amorphous SiO2 surface carrying 4.1 × 10¹⁴ OH/cm², band of the C-C stretch of CH3 bonded to C (mixed with the N-C stretch of CH3 bonded to N; one mode per cell) at the reacting site after the step O-H* + Hf(NEtMe)4 → O-Hf(NEtMe)3* + HNEtMe, 1.5 nm² surface cell
functional: rev-vdW-DF2
remark: one small patch, and a learned potential made the glass; the product may have lower forms
average interatomic distance in the bonds that stretch: 1.523 Å

β-Si3N4(0001) (NH2: 6.0 nm⁻², NH: 6.0 nm⁻²), band of the antisymmetric N-H stretch of weakly hydrogen-bonded NH2 bonded to Si (one mode per cell) at the reacting site after the step N-H* + SiMe2(NMe2)2 → N-SiMe(NMe2)2* + CH4, 1.5 nm² surface cell
functional: GGA-PBEsol
remark: the product may have lower forms
average interatomic distance in the bonds that stretch: 1.024 Å

bare Si(001)-2×1, band of the Si-H stretch of SiH3 bonded to Si (the higher in wavenumber of 2 such; one mode per cell) at the reacting site after the step Si2H6(g) → Si2H5* + H* (at the two atoms of one dimer (bare Si and bare C)), 2.4 nm² surface cell
functional: rev-vdW-DF2
remark: the product may have lower forms
average interatomic distance in the bonds that stretch: 1.498 Å

SH/H-terminated Ge(100)-(2×1) (one of each per dimer, all SH on the same side of the dimer row), band of the Ge-S stretch of SH bonded to Ge (mixed with the motion of the slab's own bonds; 4 modes per cell), 1.3 nm² surface cell
functional: rev-vdW-DF2
average interatomic distance in the bonds that stretch: 2.268 Å